| Formula | Space group | Case | Functional | Remark | Result |
|---|---|---|---|---|---|
| activated complex of the bimolecular gas-phase abstraction in which SiH$_2$Cl$_2$ and SiCl$_3$ react to form SiH$_2$Cl and SiCl$_4$ | - | doublet PES | ωB97X-D3(BJ) | - | r_Si–Cl (breaking bond) 2.37 Å; MBO(Si–Cl) for the breaking bond 0.62; r_Si–Cl (forming bond) 2.30 Å; Mayer bond order of the incipient Si···Cl bond 0.77 |
| α-quartz silica | P3$_2$21, No. 154 | C$_\text{Si}$-Al$_\text{Si}$ associate, charge 0, spin 1/2, about C1 symmetry, nucleus: Si with 4 O at 1.60 to 1.66 Å, 1.66 Å from the atom with the most spin | HSE06 hybrid DFT | - | ∫(ρ↑ − ρ↓) dV over the atom's Voronoi cell -0.003 electrons; spin-up minus spin-down s occupation in the atom's PAW sphere -0.004 electrons; p-orbital spin population in the atom's PAW sphere -0.009 electrons; d-projected spin magnetization within the atom's PAW sphere 0.003 electrons |
| Cu2HfIn | Fm-3m | - | RPBE | not checked against measurements | ballistic conductance per unit area across the (001) plane 0.550 ×10¹⁵ S/m²; ballistic conductance per unit area across the (110) plane 0.581 ×10¹⁵ S/m²; ballistic conductance per unit area across the (111) plane 0.615 ×10¹⁵ S/m²; mean ballistic G/A, averaged over all planes 0.584 ×10¹⁵ S/m² |
| amorphous In-Ga-Zn-O (In:Ga:Zn = 4:2:3) | - | O atom (bonded to 1 In and 2 Ga; 3.77 Å from the defect) at an O vacancy holding two H (charge +2; as one H on metal and a hydroxyl; the missing O was bonded to 3 In; nearest metals In at 2.0 Å, In at 2.2 Å, In at 2.2 Å, Ga at 3.0 Å and Zn at 3.1 Å) | HSE06 on r2SCAN geometries | such values missed their lab check; a learned potential made the glass | nuclear quadrupole coupling constant C_Q of ¹⁷O 4.68 MHz |
| aqueous complex formation ([Fe(H$_3$SiO$_4$)(H$_2$O)$_5$]^2+ + H$_3$SiO$_4$^- = [Fe(H$_3$SiO$_4$)$_2$(H$_2$O)$_4$]^+ + H$_2$O) | - | ligand, in any protonation state: silicate | PBE0-D3(BJ)/SMD//B3LYP-D4 with no outer waters | the same calculation in ωB97M-V/SMD missed its lab check; the method's mean absolute error on like measurements is 8.8 log units | base-10 logarithm of the binding constant K at 25 °C 17.8 |
| gaseous RuF3⁻ | - | quintet, anion of: ruthenium trifluoride | r2SCAN-D4//ωB97X-D3(BJ) | - | electronic energy of the triplet state with respect to the quintet state 0.19 eV |
| the gas-phase dissociative ionization e⁻ + CoMe(CO)3 → Co(CO)3 + CH3⁺ + 2 e⁻ | - | - | PBE0-D3(BJ)//ωB97X-D3(BJ) | not checked against measurements; the double hybrid and the other functionals disagree; a ground state's spin is unsure | 0 K thermochemical limit for the reaction 11.55 eV |
| Ti on In's site with added H near the interface of amorphous Al2O3 on bixbyite In2O3(001) | - | 3.7 Å into the bixbyite In2O3 from interface 1 | r2SCAN meta-GGA | one site in one model; not checked against measurements | binding energy with respect to free atomic hydrogen (positive if bound) for E$_F$ at the valence band edge of bixbyite-type In$_2$O$_3$ 3.89 eV; energy released on binding a free H atom with the Fermi level in the middle of the band gap of bixbyite In$_2$O$_3$ 3.05 eV; hydrogen binding energy referenced to the isolated atom in the n-type limit (Fermi energy at the CBM of bixbyite In$_2$O$_3$, positive if favorable) 2.22 eV |